DFT results

r²SCAN gives the (30-31) surface plane of SrPd5 (space group P6/mmm) a surface energy γ of 1.37 J/m^2.
r²SCAN gives the (011) surface of Ca2NdMg4Ge4 (space group Immm) a surface energy γ of 0.66 J/m^2.
r²SCAN predicts that the (110) surface plane of LaPdSi3 (space group I4mm) has a surface energy γ of 1.12 J/m^2.
r²SCAN+rVV10 gives the (001) surface plane of NaLaRuSi (space group P4/nmm) a surface energy γ of 0.38 J/m^2.
r²SCAN gives the (103) surface of SrTh3Au2 (space group P4/mmm) a surface energy γ of 0.97 J/m^2.
r²SCAN+rVV10 gives the (221) surface plane of antiperovskite Sc3InB a surface energy γ of 1.65 J/m^2.
r²SCAN+rVV10 gives the (110) surface plane of La2RuTl (space group P4/mmm) a surface energy γ of 0.82 J/m^2.
r²SCAN+rVV10 predicts that the (10-14) surface plane of TlHg2TaO6 (space group R-3) has a surface energy γ of 1.01 J/m^2.
GGA-PBE gives the (001) surface plane of ScZrTe6 (space group Pm) a surface energy γ of 0.02 J/m^2.
r²SCAN+rVV10 gives the (001) surface plane of Ba4Ge4H (space group P21/m) a surface energy γ of 0.37 J/m^2.
r²SCAN+rVV10 predicts that the (10-14) surface of AgCoS2 (space group R3m) (no spin) (remark: may be polar) has a surface energy γ of 0.73 J/m^2.
GGA-PBE gives the (010) surface plane of LaPt (space group Cmcm) a surface energy γ of 0.75 J/m^2.